Computed values

PbCsAs(010) in R3m, slab thickness = 6.5 Å / HSE06 / calculated band gap: 0.9 eV
Au3AgMg6Ba in Amm2 / PET-OMAD-S (machine-learned potential) / transverse speed of sound in a polycrystal: 1.803 km/s / elastic Debye temperature: 216.2 K
InCuSrSe3(010) in P2_1/m, slab thickness = 8.1 Å / HSE06 / calculated smallest direct gap: 2.256 eV
SnPt4(001) in Imma, slab thickness = 7.3 Å / HSE06 / work function: 5.0 eV